Calculated properties

Task: estimate the one-shot HSE06 on r²SCAN+rVV10 orbitals and geometries result for a freestanding (111)-oriented nonpolar Pbcn HfO2 thin film with a thickness of 8 cation layers (orientation given in the axes of a 4.9 × 5.7 × 5.2 Å cell, both faces clean) (remark: not checked against measurements).
Answer: surface energy (mean of both faces) 1.35 J/m², energy relative to the bulk monoclinic (P21/c) phase 319.2 meV per cation and energy of the crystal that it was cut from relative to the bulk monoclinic (P21/c) phase 65.4 meV per cation

Task: estimate the LDA on r²SCAN+rVV10 geometries result for a freestanding ZrO2 membrane with (100) faces and 6 cation layers, derived from the monoclinic P21/c polymorph (each face with 2 extra O in peroxide form per 28 Å² surface cell) (remark: not checked against measurements).
Answer: surface energy (mean of both faces, relative to the crystal and free O2 at 0 K) 1.71 J/m², energy relative to the bulk monoclinic (P21/c) phase and free O2 at 0 K 492.2 meV per cation, energy change from the bare film (per O added as a peroxide, taking up O2, negative if favorable) -0.094 eV and magnitude of the difference between its faces' vacuum levels 0.00 eV

Q: What does one-shot HSE06 on r²SCAN+rVV10 orbitals and geometries give for a freestanding Hf0.5Zr0.5O2 membrane with (111) faces and 5 cation layers, derived from the monoclinic P21/c polymorph (alternating Hf and Zr planes, 3 H2O adsorbed per 49 Å² cell on each surface) (remark: the same calculation in r2SCAN+rVV10 missed its lab check)?
A: The surface energy (mean of both faces, relative to the crystal and free H2O at 0 K) is 0.09 J/m² and the energy change from the bare film (per H2O taken up, negative if favorable) is -1.224 eV.